Relaxed structures from a DFT study of these cases:
- (cyclopentadienyl)trimethoxohafnium adsorbed on a full inhibitor layer of acetylacetone (enol) (bound by Hacac + OH* → C5H7O2* + H2O; 3.3 per nm²) on amorphous HfO2 with 6.7 OH per nm²
- the reaction [C5H7O2]* + HfCp(OMe)3 → OMe* + [C5H7O2]Hf(C5H5)(OMe)2* (HfCp(OMe)3 = (cyclopentadienyl)trimethoxohafnium) at a full inhibitor layer of acetylacetone (enol) (bound by Hacac + OH* → C5H7O2* + H2O; 3.3 per nm²) on amorphous HfO2 with 6.7 OH per nm²
- the reaction O-H* + HfCp(OMe)3 → O-Hf(C5H5)(OMe)2* + MeOH (HfCp(OMe)3 = (cyclopentadienyl)trimethoxohafnium) at a full inhibitor layer of acetylacetone (enol) (bound by Hacac + OH* → C5H7O2* + H2O; 3.3 per nm²) on amorphous HfO2 with 6.7 OH per nm²
- the reaction O-H* + HfCp(OMe)3 → O-Hf(OMe)3* + CpH (HfCp(OMe)3 = (cyclopentadienyl)trimethoxohafnium) at a full inhibitor layer of acetylacetone (enol) (bound by Hacac + OH* → C5H7O2* + H2O; 3.3 per nm²) on amorphous HfO2 with 6.7 OH per nm²
- (cyclopentadienyl)trimethoxohafnium adsorbed on a full inhibitor layer of acetylacetone (enol) (bound by Hacac + OH* → C5H7O2* + H2O; 3.3 per nm²), less one molecule per cell, on amorphous HfO2 with 6.7 OH per nm²
- the reaction O-H* + HfCp(OMe)3 → O-Hf(C5H5)(OMe)2* + MeOH (HfCp(OMe)3 = (cyclopentadienyl)trimethoxohafnium) at a full inhibitor layer of acetylacetone (enol) (bound by Hacac + OH* → C5H7O2* + H2O; 3.3 per nm²), less one molecule per cell, on amorphous HfO2 with 6.7 OH per nm²
- the reaction [C5H7O2]* + HfCp(OMe)3 → OMe* + [C5H7O2]Hf(C5H5)(OMe)2* (HfCp(OMe)3 = (cyclopentadienyl)trimethoxohafnium) at a full inhibitor layer of acetylacetone (enol) (bound by Hacac + OH* → C5H7O2* + H2O; 3.3 per nm²), less one molecule per cell, on amorphous HfO2 with 6.7 OH per nm²
- the reaction O-H* + HfCp(OMe)3 → O-Hf(OMe)3* + CpH (HfCp(OMe)3 = (cyclopentadienyl)trimethoxohafnium) at a full inhibitor layer of acetylacetone (enol) (bound by Hacac + OH* → C5H7O2* + H2O; 3.3 per nm²), less one molecule per cell, on amorphous HfO2 with 6.7 OH per nm²

They can include metastable forms and reference structures, such as a clean host or a free molecule. Learned potentials proposed many of the starting structures, and made any amorphous part.

A slab (C28H52Hf29O70), relaxed in r2SCAN+rVV10 with the first 49 atoms held:
179
Lattice="11.0452 0 0 -0.3012 10.8186 0 0 0 32.5" pbc="T T F"
H 3.936 6.808 6
O 4.147 7.473 6.655
H 0.503 1.544 7.021
H 2.618 3.776 7.005
O 1.034 0.885 7.479
O 1.971 3.436 7.627
H 6.892 8.544 7.691
O 1.544 9.102 7.869
O 9.528 8.735 8.066
Hf 3.057 7.979 8.209
H 4.377 10.627 8.22
O 2.018 6.307 8.3
O 4.565 9.685 8.312
O 6.901 8.257 8.61
Hf -0.088 9.996 8.559
O 10.165 4.413 8.75
Hf 2.333 1.742 8.914
O 4.261 1.958 8.916
Hf 1.026 4.792 8.981
H 6.879 6.044 8.958
O 9.872 0.572 9.287
O 6.962 5.309 9.578
O 7.571 2.533 9.751
Hf 8.725 8.243 9.782
O 1.72 0.124 9.932
Hf 5.617 9.168 10.042
O 1.548 3.061 10.13
Hf 8.717 4.309 10.109
O 3.958 7.954 10.117
Hf 5.618 2.347 10.356
O 9.403 6.454 10.389
O 10.53 9.066 10.431
O 5.564 0.263 10.567
Hf 8.797 1.012 10.78
O 7.66 9.826 10.836
O 0.983 5.385 10.872
O 5.046 4.194 10.951
O 6.887 7.56 10.973
O 9.74 2.813 11.216
Hf 6.206 5.764 11.69
O 1.466 8.172 11.661
Hf 0.733 10.249 11.7
Hf -0.152 6.857 11.828
Hf 0.517 3.438 11.92
O 7.726 4.499 11.956
O 4.279 2.079 12.061
O 6.846 1.814 12.203
Hf 3.387 7.977 12.179
O 5.192 9.052 12.168
O 9.987 0.178 12.232
O 1.018 1.5 12.348
O 4.176 6.15 12.367
O 10.265 5.048 12.556
O 2.798 10.185 12.607
Hf 5.178 0.314 12.689
Hf 4.04 3.957 12.785
O 9.393 8.116 12.768
Hf 7.338 8.692 12.792
O 2.05 4.147 13.158
O 6.764 6.862 13.51
Hf 7.402 3.175 13.611
O 5.775 4.335 13.607
O 6.662 10.455 13.588
O 0.44 9.91 13.706
O 0.421 6.86 13.889
Hf 10.721 1.071 13.951
O -0.072 3.153 14.135
O 8.812 1.755 14.303
O 3.014 8.117 14.302
Hf 10.236 5.13 14.522
O 4.372 0.24 14.63
O 3.79 2.834 14.58
O 8.274 4.736 14.74
Hf 10.106 8.596 14.684
Hf 2.225 10.135 14.698
O 7.92 8.693 14.872
O 1.491 1.256 15.044
Hf 1.865 3.33 15.024
O 6.506 1.89 15.174
Hf 7.896 0.184 15.293
O 9.607 10.5 15.306
O 3.231 5.281 15.425
Hf 7.484 6.629 15.446
Hf 1.846 6.868 15.41
H 4.92 6.746 15.496
O 9.543 6.8 15.51
O 0.763 4.983 15.786
O 0.927 8.655 15.848
Hf 4.712 1.781 15.983
O 5.477 6.476 16.246
O 6.016 10.278 16.548
O 3.086 0.243 16.787
O 2.963 3.114 16.927
O 5.407 3.706 16.916
H 6.333 4.01 16.855
H 0.4 0.789 17.242
Hf 3.954 5.103 17.233
O 7.559 5.219 17.15
O 8.065 7.828 17.305
O 8.495 0.798 17.355
O 2.685 6.828 17.354
H 0.527 9.931 17.371
H 3.893 9.401 17.548
H 1.03 4.662 17.728
H 4.96 8.042 17.707
H 2.647 2.746 17.765
H 9.131 3.086 17.757
C 5.931 9.898 17.772
C 0.958 0.078 17.861
C 2.39 0.438 17.862
C 8.48 5.082 18.023
O 5.062 1.45 18.147
C 8.967 7.466 18.115
C 4.761 9.043 18.094
H 2.437 7.108 18.269
H 9.646 9.471 18.275
C 8.18 0.359 18.503
C 8.692 3.707 18.544
C 9.251 6.142 18.466
C 6.847 10.274 18.746
H 7.725 3.255 18.779
C 1.274 4.391 18.753
H -0.228 8.245 18.824
C 9.764 8.53 18.799
H 0.557 0.07 18.871
H 1.004 3.338 18.923
H 6.663 7.569 18.874
C 2.954 0.942 19.028
O 2.66 4.602 19.038
C 4.334 1.206 19.139
H 10.029 5.964 19.192
H 4.542 8.976 19.157
H 9.862 1.372 19.384
H 9.337 3.698 19.421
H 0.656 5.008 19.4
O 4.841 5.709 19.388
H 1.947 9.141 19.635
C 8.962 0.85 19.698
H 9.428 8.651 19.834
H 6.696 9.936 19.761
H 2.353 0.928 19.928
C 6.591 7.235 19.901
C 5.962 5.908 20.014
O 2.282 7.142 19.957
H 9.225 0.016 20.349
H 8.347 1.536 20.287
H 7.561 7.27 20.389
H 5.898 7.9 20.425
C 4.961 1.116 20.492
H 5.953 1.561 20.48
C 2.047 8.427 20.459
H 5.049 0.06 20.764
C 6.528 4.979 20.887
Hf 3.057 5.535 20.93
H 0.517 3.508 21.12
H 1.12 8.465 21.051
H 2.873 8.759 21.105
H 4.333 1.607 21.234
H 7.552 5.143 21.199
H -0.01 6.148 21.336
O 4.505 3.962 21.492
C 5.771 4.041 21.584
C 1.001 4.205 21.784
C 0.71 5.587 21.913
O 4.267 6.8 21.855
H 7.47 2.952 22.366
C 6.441 3.194 22.632
C 2.018 3.889 22.705
H 5.873 2.285 22.815
H 2.489 2.926 22.82
C 1.56 6.116 22.906
H 5.57 7.932 22.96
C 4.879 7.085 23.065
H 1.61 7.151 23.213
C 2.374 5.065 23.389
H 5.464 6.231 23.437
H 6.468 3.76 23.569
H 4.146 7.349 23.841
H 3.156 5.155 24.126

A slab (C28H52Hf29O70), relaxed in r2SCAN+rVV10 with the first 49 atoms held:
179
Lattice="11.0452 0 0 -0.3012 10.8186 0 0 0 32.5" pbc="T T F"
H 3.936 6.808 6
O 4.147 7.473 6.655
H 0.503 1.544 7.021
H 2.618 3.776 7.005
O 1.034 0.885 7.479
O 1.971 3.436 7.627
H 6.892 8.544 7.691
O 1.544 9.102 7.869
O 9.528 8.735 8.066
Hf 3.057 7.979 8.209
H 4.377 10.627 8.22
O 2.018 6.307 8.3
O 4.565 9.685 8.312
O 6.901 8.257 8.61
Hf -0.088 9.996 8.559
O 10.165 4.413 8.75
Hf 2.333 1.742 8.914
O 4.261 1.958 8.916
Hf 1.026 4.792 8.981
H 6.879 6.044 8.958
O 9.872 0.572 9.287
O 6.962 5.309 9.578
O 7.571 2.533 9.751
Hf 8.725 8.243 9.782
O 1.72 0.124 9.932
Hf 5.617 9.168 10.042
O 1.548 3.061 10.13
Hf 8.717 4.309 10.109
O 3.958 7.954 10.117
Hf 5.618 2.347 10.356
O 9.403 6.454 10.389
O 10.53 9.066 10.431
O 5.564 0.263 10.567
Hf 8.797 1.012 10.78
O 7.66 9.826 10.836
O 0.983 5.385 10.872
O 5.046 4.194 10.951
O 6.887 7.56 10.973
O 9.74 2.813 11.216
Hf 6.206 5.764 11.69
O 1.466 8.172 11.661
Hf 0.733 10.249 11.7
Hf -0.152 6.857 11.828
Hf 0.517 3.438 11.92
O 7.726 4.499 11.956
O 4.279 2.079 12.061
O 6.846 1.814 12.203
Hf 3.387 7.977 12.179
O 5.192 9.052 12.168
O 9.988 0.177 12.231
O 1.019 1.5 12.349
O 4.176 6.151 12.368
O 10.265 5.048 12.555
O 2.799 10.184 12.607
Hf 5.176 0.313 12.69
Hf 4.04 3.956 12.785
O 9.393 8.115 12.768
Hf 7.337 8.692 12.792
O 2.05 4.147 13.159
O 6.763 6.863 13.51
Hf 7.4 3.173 13.613
O 5.774 4.335 13.608
O 6.661 10.455 13.588
O 0.441 9.91 13.706
O 0.421 6.859 13.889
Hf 10.722 1.071 13.952
O -0.073 3.153 14.134
O 8.812 1.754 14.303
O 3.013 8.114 14.3
Hf 10.235 5.13 14.521
O 4.371 0.239 14.631
O 3.79 2.832 14.58
O 8.274 4.736 14.738
Hf 10.105 8.595 14.684
Hf 2.224 10.131 14.699
O 7.922 8.695 14.871
O 1.488 1.254 15.047
Hf 1.865 3.329 15.025
O 6.505 1.89 15.172
Hf 7.896 0.184 15.293
O 9.608 10.5 15.308
O 3.231 5.278 15.428
Hf 7.484 6.628 15.447
Hf 1.847 6.865 15.41
H 4.923 6.713 15.485
O 9.542 6.8 15.51
O 0.762 4.982 15.784
O 0.928 8.651 15.845
Hf 4.711 1.779 15.984
O 5.479 6.464 16.244
O 6.014 10.279 16.547
O 3.084 0.234 16.786
O 2.963 3.107 16.927
O 5.408 3.703 16.919
H 6.336 4.005 16.859
O 7.571 5.212 17.149
H 0.395 0.66 17.195
Hf 3.955 5.096 17.236
O 8.043 7.822 17.301
O 8.491 0.8 17.354
O 2.685 6.825 17.355
H 0.583 9.836 17.45
H 3.892 9.401 17.556
H 1.032 4.661 17.723
H 4.964 8.041 17.679
H 2.646 2.732 17.761
H 9.18 3.099 17.752
C 5.93 9.896 17.771
C 0.97 0.02 17.873
C 2.388 0.421 17.864
C 8.498 5.085 18.016
O 5.057 1.446 18.147
C 8.949 7.474 18.115
C 4.765 9.034 18.088
H 9.662 9.466 18.239
H 2.437 7.108 18.268
C 8.175 0.363 18.504
C 8.725 3.713 18.537
C 9.26 6.155 18.456
C 1.273 4.388 18.748
C 6.842 10.277 18.746
H 7.762 3.25 18.763
C 9.701 8.553 18.823
H 0.556 0.066 18.877
H 1.001 3.335 18.916
H 6.653 7.575 18.889
C 2.948 0.936 19.026
O 2.659 4.597 19.036
H 10.736 8.252 18.99
C 4.329 1.197 19.138
H 10.042 5.987 19.181
H 4.555 8.946 19.152
H 9.866 1.361 19.383
H 9.363 3.711 19.42
H 0.655 5.006 19.395
O 4.841 5.702 19.386
C 8.953 0.862 19.697
H 1.954 9.136 19.675
H 9.242 8.745 19.798
H 6.691 9.938 19.761
H 2.35 0.916 19.928
C 6.589 7.226 19.911
C 5.964 5.895 20.009
O 2.291 7.133 19.974
H 8.346 1.574 20.263
H 9.192 0.038 20.37
H 7.562 7.253 20.394
C 4.954 1.092 20.491
H 5.951 1.525 20.484
H 5.899 7.881 20.452
C 2.057 8.413 20.491
H 5.029 0.032 20.753
C 6.534 4.957 20.868
Hf 3.06 5.517 20.931
H 0.514 3.488 21.106
H 1.132 8.444 21.088
H 2.886 8.737 21.138
H 4.33 1.582 21.236
H 7.558 5.12 21.183
H -0.012 6.126 21.352
O 4.513 3.939 21.475
C 5.779 4.014 21.561
C 1.002 4.178 21.776
C 0.712 5.559 21.921
O 4.276 6.772 21.864
H 7.452 2.845 22.275
C 6.458 3.157 22.597
C 2.024 3.853 22.688
H 5.85 2.29 22.843
H 2.495 2.888 22.792
C 1.565 6.077 22.916
H 5.697 7.765 22.958
C 4.909 7.008 23.074
H 1.615 7.108 23.236
C 2.382 5.022 23.383
H 6.583 3.748 23.509
H 5.385 6.1 23.474
H 4.204 7.375 23.836
H 3.167 5.105 24.12

A slab (C23H46Hf29O69), relaxed in r2SCAN+rVV10 with the first 49 atoms held:
167
Lattice="11.0452 0 0 -0.3012 10.8186 0 0 0 32.5" pbc="T T F"
H 3.936 6.808 6
O 4.147 7.473 6.655
H 0.503 1.544 7.021
H 2.618 3.776 7.005
O 1.034 0.885 7.479
O 1.971 3.436 7.627
H 6.892 8.544 7.691
O 1.544 9.102 7.869
O 9.528 8.735 8.066
Hf 3.057 7.979 8.209
H 4.377 10.627 8.22
O 2.018 6.307 8.3
O 4.565 9.685 8.312
O 6.901 8.257 8.61
Hf -0.088 9.996 8.559
O 10.165 4.413 8.75
Hf 2.333 1.742 8.914
O 4.261 1.958 8.916
Hf 1.026 4.792 8.981
H 6.879 6.044 8.958
O 9.872 0.572 9.287
O 6.962 5.309 9.578
O 7.571 2.533 9.751
Hf 8.725 8.243 9.782
O 1.72 0.124 9.932
Hf 5.617 9.168 10.042
O 1.548 3.061 10.13
Hf 8.717 4.309 10.109
O 3.958 7.954 10.117
Hf 5.618 2.347 10.356
O 9.403 6.454 10.389
O 10.53 9.066 10.431
O 5.564 0.263 10.567
Hf 8.797 1.012 10.78
O 7.66 9.826 10.836
O 0.983 5.385 10.872
O 5.046 4.194 10.951
O 6.887 7.56 10.973
O 9.74 2.813 11.216
Hf 6.206 5.764 11.69
O 1.466 8.172 11.661
Hf 0.733 10.249 11.7
Hf -0.152 6.857 11.828
Hf 0.517 3.438 11.92
O 7.726 4.499 11.956
O 4.279 2.079 12.061
O 6.846 1.814 12.203
Hf 3.387 7.977 12.179
O 5.192 9.052 12.168
O 9.974 0.182 12.262
O 1.013 1.498 12.365
O 4.184 6.153 12.38
O 10.285 5.039 12.601
O 2.797 10.204 12.604
Hf 5.133 0.316 12.681
Hf 7.364 8.686 12.746
Hf 4.056 3.935 12.824
O 9.415 8.115 12.768
O 2.065 4.096 13.16
O 6.807 6.87 13.481
O 6.665 10.461 13.496
Hf 7.423 3.199 13.59
O 5.798 4.371 13.6
O 0.44 9.929 13.719
O 0.393 6.857 13.897
Hf 10.763 1.082 13.989
O -0.037 3.155 14.199
O 8.846 1.78 14.282
O 3.014 8.11 14.251
O 3.846 2.764 14.617
Hf 10.255 5.139 14.585
O 4.417 0.171 14.66
Hf 10.124 8.621 14.699
Hf 2.239 10.114 14.732
O 8.286 4.765 14.785
O 7.942 8.753 14.809
Hf 7.87 0.189 15.126
O 1.533 1.216 15.11
O 6.525 1.936 15.061
Hf 1.925 3.319 15.066
H 5.048 6.313 15.066
O 3.22 5.239 15.305
Hf 7.502 6.689 15.43
Hf 1.869 6.846 15.35
O 9.6 10.538 15.4
O 9.556 6.866 15.613
O 0.79 4.989 15.846
O 0.964 8.639 15.805
O 5.485 6.343 15.936
Hf 4.83 1.667 16.052
O 6.518 0.022 16.661
H 6.449 3.948 16.766
O 3.188 0.01 16.863
O 3.049 3.086 16.936
O 5.529 3.663 16.88
H 6.064 9.956 17.014
Hf 4.112 5.112 17.072
O 7.664 5.378 17.24
O 2.844 6.907 17.205
O 7.432 8.043 17.192
H 0.249 10.589 17.181
H 0.34 1.958 17.679
H 9.662 2.331 17.84
H 2.635 2.901 17.789
H 2.746 7.522 17.932
C 2.503 0.107 17.957
H 0.929 9.21 17.973
C 0.854 10.296 18.042
H 9.128 9.885 18.114
H 10.879 3.569 18.229
C 8.155 8.007 18.238
O 5.033 1.523 18.269
C 10.65 2.499 18.285
C 8.118 5.578 18.4
O 5.142 6.188 18.695
H 7.805 3.507 18.824
C 8.51 9.34 18.835
O 2.911 4.695 18.86
C 8.57 6.827 18.855
H 7.608 9.94 18.982
H 0.361 10.584 18.964
C 2.956 0.783 19.089
C 4.215 1.396 19.215
C 8.102 4.414 19.348
H 5.569 8.699 19.539
O 10.686 2.05 19.61
H 0.495 5.517 19.728
C 4.66 6.797 19.697
H 9.078 4.267 19.814
C 2.595 5.468 19.822
H 9.072 6.885 19.814
H 9.06 9.251 19.771
H 2.312 0.774 19.958
H 7.377 4.612 20.144
C 3.402 6.52 20.26
C 5.491 7.9 20.282
H 5.119 2.894 20.427
H 7.693 1.807 20.499
C 1.261 5.215 20.452
H 6.506 7.539 20.457
H 0.122 8.503 20.455
C 4.623 1.931 20.56
H 1.128 4.146 20.633
H 5.344 1.251 21.023
H 1.665 9.153 21.027
H 3.075 7.106 21.108
H 3.768 2.037 21.227
H 5.064 8.303 21.199
C 0.59 9.108 21.241
O 0.05 10.388 21.274
Hf 10.669 1.344 21.392
C 8.176 1.636 21.45
H 1.117 5.777 21.374
H 7.864 10.236 21.617
C 8.43 0.376 22.037
H 8.689 3.696 22.136
O 1.046 2.33 22.25
H 0.447 8.598 22.201
C 8.709 2.63 22.308
H 2.292 3.843 22.85
C 9.114 0.588 23.26
C 1.756 2.977 23.255
C 9.283 1.979 23.427
H 2.495 2.302 23.704
H 9.167 10.637 23.929
H 1.09 3.331 24.052
H 9.784 2.463 24.251

A slab (C23H46Hf29O69), relaxed in r2SCAN+rVV10 with the first 49 atoms held:
167
Lattice="11.0452 0 0 -0.3012 10.8186 0 0 0 32.5" pbc="T T F"
H 3.936 6.808 6
O 4.147 7.473 6.655
H 0.503 1.544 7.021
H 2.618 3.776 7.005
O 1.034 0.885 7.479
O 1.971 3.436 7.627
H 6.892 8.544 7.691
O 1.544 9.102 7.87
O 9.528 8.735 8.066
Hf 3.057 7.979 8.209
H 4.377 10.627 8.22
O 2.018 6.307 8.3
O 4.565 9.685 8.312
O 6.901 8.257 8.61
Hf -0.088 9.996 8.559
O 10.165 4.413 8.75
Hf 2.333 1.742 8.914
O 4.261 1.958 8.916
Hf 1.026 4.792 8.981
H 6.879 6.044 8.958
O 9.872 0.572 9.287
O 6.962 5.309 9.578
O 7.571 2.533 9.751
Hf 8.725 8.243 9.782
O 1.72 0.124 9.932
Hf 5.617 9.168 10.042
O 1.548 3.061 10.13
Hf 8.717 4.309 10.109
O 3.958 7.954 10.117
Hf 5.618 2.347 10.356
O 9.403 6.454 10.389
O 10.53 9.066 10.431
O 5.564 0.263 10.567
Hf 8.797 1.012 10.78
O 7.66 9.826 10.836
O 0.983 5.385 10.872
O 5.046 4.194 10.951
O 6.887 7.56 10.973
O 9.74 2.813 11.216
Hf 6.206 5.764 11.69
O 1.466 8.172 11.661
Hf 0.733 10.249 11.7
Hf -0.152 6.857 11.828
Hf 0.517 3.438 11.92
O 7.726 4.499 11.956
O 4.279 2.079 12.061
O 6.846 1.814 12.203
Hf 3.387 7.977 12.179
O 5.192 9.052 12.168
O 9.976 0.18 12.26
O 1.014 1.496 12.359
O 4.186 6.156 12.379
O 10.285 5.045 12.598
O 2.795 10.201 12.607
Hf 5.135 0.317 12.681
Hf 7.366 8.683 12.747
Hf 4.056 3.938 12.819
O 9.417 8.115 12.775
O 2.067 4.102 13.154
O 6.809 6.869 13.481
O 6.669 10.458 13.493
Hf 7.423 3.2 13.588
O 5.798 4.374 13.598
O 0.441 9.922 13.722
O 0.396 6.86 13.909
Hf 10.76 1.082 13.983
O -0.039 3.156 14.18
O 8.846 1.782 14.278
O 3.002 8.109 14.264
O 3.847 2.769 14.606
Hf 10.254 5.14 14.581
O 4.413 0.169 14.66
Hf 10.123 8.622 14.709
Hf 2.237 10.116 14.733
O 8.285 4.771 14.77
O 7.94 8.748 14.819
Hf 7.868 0.19 15.124
O 1.529 1.222 15.095
O 6.524 1.929 15.05
Hf 1.922 3.321 15.056
H 5.052 6.293 15.051
O 3.224 5.256 15.303
Hf 7.502 6.685 15.432
Hf 1.861 6.841 15.372
O 9.597 10.54 15.395
O 9.556 6.866 15.62
O 0.785 4.976 15.837
O 0.966 8.648 15.834
O 5.48 6.348 15.924
Hf 4.828 1.676 16.04
O 6.508 0 16.643
H 6.475 3.927 16.769
O 3.177 0.082 16.874
O 3.051 3.1 16.912
O 5.547 3.66 16.866
H 6.05 9.928 16.978
Hf 4.132 5.111 17.07
H 0.492 0.182 17.232
O 7.705 5.364 17.224
O 7.42 8.033 17.212
O 2.736 6.789 17.29
H 2.681 2.917 17.786
H 0.791 9.472 17.758
C 2.482 0.255 17.951
H 2.583 7.353 18.05
C 0.795 10.533 18.017
O 5.077 1.52 18.249
C 8.1 7.991 18.282
H 9.127 9.841 18.312
C 8.247 5.549 18.352
H 9.307 3.731 18.615
O 5.137 6.279 18.623
C 8.567 6.81 18.869
C 8.389 9.318 18.931
H 7.493 9.941 18.936
O 3.156 4.496 18.952
H 0.354 10.709 18.995
C 2.966 0.918 19.082
C 8.539 4.306 19.142
C 4.276 1.416 19.209
H 7.641 3.683 19.175
H 5.338 8.771 19.462
H 0.096 2.101 19.623
C 4.707 6.763 19.713
H 9.085 6.868 19.817
H 2.314 0.958 19.944
H 0.115 8.192 19.881
H 8.784 9.219 19.943
H 9.583 1.371 20.062
C 2.943 5.097 20.054
H 8.882 4.521 20.154
C 5.405 7.988 20.222
H 0.909 4.636 20.399
H 6.465 7.766 20.353
C 10.532 1.747 20.463
H 4.996 2.922 20.522
C 3.639 6.235 20.454
H 2.317 9.617 20.455
C 4.779 1.851 20.558
H 5.722 1.34 20.768
C 0.597 8.254 20.847
C 1.865 4.517 20.918
H 2.028 3.443 21.036
H 10.319 2.601 21.114
C 1.765 8.998 21.148
O 0.164 0.749 21.173
H 4.978 8.346 21.158
H 4.067 1.652 21.358
H 3.365 6.709 21.385
H 1.804 5.001 21.891
C 0.19 7.59 22.03
H 7.154 9.509 22.013
H 10.367 6.955 22.134
Hf -0.106 10.09 22.419
H 7.943 7.988 22.465
C 2.067 8.803 22.514
C 7.85 9.051 22.723
O 9.082 9.693 22.673
C 1.094 7.929 23.061
H 2.888 9.256 23.053
H 7.417 9.125 23.727
O 0.739 0.076 24.084
H 1.035 7.607 24.091
C 1.489 0.135 25.254
H 2.069 1.063 25.294
H 1.888 10.111 25.326
H 0.834 0.106 26.132

A slab (C23H46Hf29O69), relaxed in r2SCAN+rVV10 with the first 49 atoms held:
167
Lattice="11.0452 0 0 -0.3012 10.8186 0 0 0 32.5" pbc="T T F"
H 3.936 6.808 6
O 4.147 7.473 6.655
H 0.503 1.544 7.021
H 2.618 3.776 7.005
O 1.034 0.885 7.479
O 1.971 3.436 7.627
H 6.892 8.544 7.691
O 1.544 9.102 7.869
O 9.528 8.735 8.066
Hf 3.057 7.979 8.209
H 4.377 10.627 8.22
O 2.018 6.307 8.3
O 4.565 9.685 8.312
O 6.901 8.257 8.61
Hf -0.088 9.996 8.559
O 10.165 4.413 8.75
Hf 2.333 1.742 8.914
O 4.261 1.958 8.916
Hf 1.026 4.792 8.981
H 6.879 6.044 8.958
O 9.872 0.572 9.287
O 6.962 5.309 9.578
O 7.571 2.533 9.751
Hf 8.725 8.243 9.782
O 1.72 0.124 9.932
Hf 5.617 9.168 10.042
O 1.548 3.061 10.13
Hf 8.717 4.309 10.109
O 3.958 7.954 10.117
Hf 5.618 2.347 10.356
O 9.403 6.454 10.389
O 10.53 9.066 10.431
O 5.564 0.263 10.567
Hf 8.797 1.012 10.78
O 7.66 9.826 10.836
O 0.983 5.385 10.872
O 5.046 4.194 10.951
O 6.887 7.56 10.973
O 9.74 2.813 11.216
Hf 6.206 5.764 11.69
O 1.466 8.172 11.661
Hf 0.733 10.249 11.7
Hf -0.152 6.857 11.828
Hf 0.517 3.438 11.92
O 7.726 4.499 11.956
O 4.279 2.079 12.061
O 6.846 1.814 12.203
Hf 3.387 7.977 12.179
O 5.192 9.052 12.168
O 9.976 0.182 12.262
O 1.014 1.499 12.365
O 4.184 6.153 12.38
O 10.286 5.039 12.601
O 2.797 10.204 12.605
Hf 5.132 0.316 12.682
Hf 7.365 8.686 12.745
Hf 4.056 3.935 12.825
O 9.416 8.116 12.767
O 2.065 4.095 13.162
O 6.808 6.87 13.479
O 6.666 10.461 13.495
Hf 7.424 3.199 13.591
O 5.798 4.37 13.601
O 0.441 9.929 13.719
O 0.394 6.857 13.897
Hf 10.765 1.082 13.991
O -0.036 3.154 14.201
O 8.847 1.779 14.281
O 3.014 8.111 14.25
O 3.846 2.764 14.62
Hf 10.257 5.139 14.585
O 4.417 0.172 14.661
Hf 10.125 8.621 14.699
Hf 2.24 10.115 14.733
O 8.288 4.765 14.783
O 7.942 8.753 14.808
Hf 7.87 0.189 15.125
O 1.535 1.215 15.112
O 6.527 1.935 15.061
Hf 1.926 3.319 15.069
H 5.051 6.311 15.06
O 3.223 5.239 15.304
Hf 1.871 6.847 15.35
Hf 7.502 6.688 15.428
O 9.6 10.537 15.401
O 9.556 6.867 15.61
O 0.791 4.989 15.847
O 0.963 8.638 15.803
O 5.485 6.345 15.93
Hf 4.833 1.669 16.055
O 6.514 0.021 16.658
H 6.456 3.945 16.766
O 3.194 0.006 16.869
O 3.052 3.091 16.943
O 5.533 3.665 16.873
H 6.051 9.953 17.003
Hf 4.117 5.114 17.069
O 7.675 5.38 17.237
O 2.849 6.909 17.2
O 7.429 8.041 17.189
H 0.259 10.558 17.245
H 0.456 1.957 17.708
H 9.754 2.218 17.809
H 2.643 2.909 17.799
H 2.747 7.511 17.939
C 2.528 0.08 17.977
H 0.978 9.163 17.969
H 9.12 9.902 18.029
C 0.891 10.245 18.08
H 10.875 3.545 18.204
C 8.183 8.013 18.213
O 5.042 1.532 18.269
C 10.715 2.463 18.279
C 8.164 5.584 18.383
O 5.155 6.198 18.683
H 8.037 3.487 18.785
C 8.619 6.837 18.825
C 8.555 9.35 18.788
O 2.929 4.709 18.871
H 7.655 9.937 18.991
H 0.422 10.497 19.027
C 2.988 0.752 19.109
C 4.237 1.383 19.223
C 8.181 4.419 19.329
H 5.601 8.72 19.462
O 10.741 2.046 19.614
H 0.506 5.469 19.716
C 4.667 6.836 19.663
H 9.164 9.267 19.687
C 2.606 5.503 19.813
H 9.158 6.901 19.762
H 9.11 4.376 19.9
H 2.362 0.71 19.99
H 7.35 4.536 20.033
C 3.401 6.578 20.22
C 5.502 7.946 20.229
H 7.727 1.669 20.397
H 5.133 2.886 20.437
H 6.51 7.577 20.43
C 1.281 5.244 20.458
H 0.444 8.566 20.532
C 4.655 1.913 20.568
H 1.188 4.184 20.708
H 5.395 1.24 21.012
H 3.063 7.192 21.044
H 5.066 8.382 21.126
H 3.808 1.997 21.249
H 1.117 5.857 21.344
O 0.11 10.423 21.337
Hf 10.678 1.371 21.406
C 8.183 1.519 21.366
C 0.211 9.046 21.492
H 7.967 10.12 21.539
H 10.318 8.615 21.87
C 8.473 0.272 21.966
H 8.564 3.601 22.074
C 8.636 2.537 22.243
H 1.01 8.796 22.201
O 0.994 2.396 22.315
H 2.191 3.927 22.966
C 9.097 0.517 23.214
C 1.664 3.043 23.347
C 9.193 1.913 23.387
H 2.406 2.379 23.805
H 9.16 10.582 23.898
H 0.969 3.373 24.131
H 9.639 2.421 24.229
